Calculated properties

Task: estimate the PBEsol result for a neutral C interstitial in RuIrO4 (space group Cmmm) (24-atom cell, from the pure elements).
Answer: formation energy 3.8 eV

Q: What does r2SCAN give for the V-Mo-Fe compound V$_5$MoFe$_4$ (space group #123) (remark: doubtful)?
A: The formation energy is -0.1 eV per atom.

Task: estimate the WC result for a (010) slab of BrO$_2$SrTl (space group #11) (8.7 Å thick film).
Answer: calculated direct band gap 2.127 eV

Task: estimate the HSE06 result for a (10-10) slab of Ti-Co-Al compound TiCoAl (space group #194) (7.2 Å thick film).
Answer: density of states within about 0.2 eV of the Fermi energy 0.325 states/eV per atom

Q: What does r2SCAN+rVV10 give for D022 Ni$_3$Ta?
A: The calculated VBM–CBM gap is 0.0 eV.

Task: estimate the vdW-DF3-opt1 result for a neutral Sb vacancy defect (site 4 of 5) in In$_7$P$_2$Sb$_5$ (space group #1) (28-atom supercell, elemental reference states) (remark: doubtful: it includes the strain energy of another functional's geometry).
Answer: formation energy 2.0 eV

Task: estimate the PBEsol result for neutral N in an interstitial position in ordered Zr$_{0.8}$Ti$_{0.2}$C (space group #166) (30-atom supercell, elemental reference states).
Answer: formation energy 1.7 eV

Q: What does LC-ωPBE give for a neutral Au-on-Ag antisite in cesium silver gold selenide CsAgAu$_2$Se$_2$ (space group #12) (36-atom host supercell)?
A: The calculated maximum gap around the Fermi energy is 6.660 eV and the calculated electronic gap between occupied and empty levels is 6.660 eV.

Q: What does PBEsol give for Pb substituting for Bi in Ba5Bi2P (space group P-1) (1 in 8)?
A: The density of states within about 0.4 eV of the Fermi energy is 0.580 states/eV per atom.

Q: What does r2SCAN give for substitutional Li on the Pd site (next to 7 Mg, 6 Pd and 1 Sn) in Mg-Pd-Sn compound Mg$_5$Pd$_6$Sn (space group #10) (1 out of 12)?
A: The unit-cell parameter a is 4.531 angstrom, the length of lattice vector b is 6.333 angstrom, the c lattice constant is 7.143 angstrom, the average distance from the impurity site to the 14 nearest atoms is 2.958 angstrom and the relative variation of the volume per atom is 0.844 %.

Q: What does HSE12s give for a (10-11) slab of V-Mo compound VMo$_6$ (space group #166) (11.2 Å thick film)?
A: The density of states within about 0.2 eV of the Fermi energy is 0.496 states/eV per atom.

Task: estimate the PBEsol result for a (110) slab of Co-Ni compound Co$_4$Ni (space group #87) (3.9 Å thick film).
Answer: surface energy γ 3.1 J/m^2

Q: What does PBEsol give for Pd substituting for Ni in Sc3NiZn2 (space group C2/m) (1 in 4)?
A: The substitution energy is -0.8 eV.

Task: estimate the r2SCAN result for Mg$_5$Pb$_3$S$_4$Se$_2$Te$_2$ (space group #107).
Answer: formation energy -1.0 eV per atom

Q: What does r2SCAN give for a (110) slab of Sr-Ca-Au compound SrCa$_2$Au$_3$ (space group #123) (5.1 Å thick film)?
A: The surface energy γ is 0.6 J/m^2.

Q: What does HISS give for Nb3W9S17ClTe6 (space group P31m)?
A: The density of states within about 0.4 eV of the Fermi energy is 0.173 states/eV per atom.

Q: What does PBEsol give for CaFNSr (space group #160)?
A: The lowest q = 0 optical phonon frequency ν$_{opt}$ (minus sign if imaginary) is 120.0 cm⁻¹.

Q: What does LDA give for a neutral At vacancy defect (site 2 of 4) in At$_3$Cd (space group #5) (32-atom host supercell)?
A: The net spin magnetic moment per cell is 0.959 Bohr magnetons and the maximum atom-resolved spin moment is 0.225 Bohr magnetons.

Task: estimate the r2SCAN+SOC result for the zirconium copper silicide ZrCu$_2$Si$_2$ (space group #139) (remark: doubtful: it includes the strain energy of another functional's geometry).
Answer: formation energy -0.5 eV per atom

Task: estimate the PET-OMAD-S (machine-learned potential) result for a neutral Sn vacancy defect (site 3 of 5) in La-Sc-Sn compound La$_3$ScSn$_{12}$ (space group #123) (32-atom supercell, elemental reference states).
Answer: formation energy 0.5 eV

Q: What does HSE06 give for a (11-20) slab of BeCd$_3$S$_2$Te$_2$ (space group #160) (8.4 Å thick film)?
A: The calculated VBM–CBM gap is 2.4 eV.

Task: estimate the r2SCAN result for TaW2 (space group C2/m).
Answer: mean atomic volume 17 Å³/atom

Q: What does WC give for GeHgSe (space group #156)?
A: The density of states within about 0.2 eV of the Fermi energy is 0.244 states/eV per atom and the Fermi velocity averaged over the Fermi surface is 7.713 10⁵ m/s.

Task: estimate the HISS result for portlandite CaH$_2$O$_2$.
Answer: calculated maximum gap around the Fermi energy 7.125 eV and calculated electronic gap between occupied and empty levels 7.125 eV